formula, symmetry, theory, remark, total energy with respect to the P-4m2 structure [meV/atom]
TiHfO4, "Cmmm, no. 65", r²SCAN, doubtful: it includes the strain energy of another functional's geometry, -80.84